formula, case, functional, remark, result
a-Si₃N₄ surface bearing 4.3 NH₂ groups and 4.3 NH groups per nm², "reaction [C2H3O2]* + Mo(C6H6)2 → [C2H3O2]Mo(C6H6)* + C6H6 at a full inhibitor layer of acetic acid (bound by AcOH + NH2* → C2H3O2* + NH3; 4.3 per nm²), less one molecule per cell,, 1.16 nm² cell", HSE06-D3(BJ)//r2SCAN+rVV10, "not checked against measurements; a structure isn't fully relaxed; from a constrained structure, not a true saddle; its edge-sharing tetrahedra may be unusually reactive; one patch of a glass that a learned potential made; the slab has a lower form; the true top may be higher", saddle-point energy relative to the isolated reactants -0.10 eV
"model SiOCH: methylated a-SiO₂, 2.8 Si-CH₃ nm⁻², 1.4 OH nm⁻²", "reaction [C2H3O2]* + Ru(tmm)(CO)3 → [C2H3O2]Ru(tmm)(CO)2* + CO (Ru(tmm)(CO)3 = tricarbonyl(trimethylenemethane)ruthenium) at a full inhibitor layer of acetic acid (bound by AcOH + OH* → C2H3O2* + H2O; 0.7 per nm²), 1.45 nm² cell", r2SCAN+rVV10, not checked against measurements; an unconfirmed saddle; one patch of a glass that a learned potential made; the slab may have a lower form, saddle-point energy relative to the isolated reactants 1.58 eV; E_a from the adsorbed state 2.11 eV
bare Ru(0001) surface, "reaction Hf(OtBu)4 → C16H35HfO4* + H* (by C-H scission; Hf(OtBu)4 = tetrakis(tert-butoxo)hafnium) at a full inhibitor layer of bis(dimethylamino)dimethylsilane (bound by SiMe2(NMe2)2 → SiC6H17N2* + ½ H2; 1.9 per nm²), 1.57 nm² cell", r2SCAN+rVV10, "not checked against measurements; the inhibitors move aside, over an unknown barrier", "saddle-point energy relative to the isolated reactants 1.14 eV; E_a from the adsorbed state 2.07 eV; ΔE‡ shift of the TS level by the inhibitor (inhibited − uninhibited, best site on each) 3.45 eV; final-state energy with products adsorbed, relative to reactants at infinite separation -0.19 eV"
vitreous Al₂O₃, "reaction Al-O + H2O → Al-OH + H-O of one molecule with one Al-O bond, at one 1.78 Å bond picked as typical, with the attacked Al bonded to 5 O, and the leaving O to 3 Al at angles of 129° and 136° to the bond", PBE0-D3(BJ) on r2SCAN+rVV10 geometries, "barely checked against measurements; a learned potential made the glass; other bonds change too; probably about 0.2 eV too low, to judge by coupled cluster on molecules; the search is unsure in glasses with a metal; the attacked bond doesn't fully break; a higher saddle may lie on the way", energy of the transition state with respect to the separated reactants (free molecule and glass) 1.59 eV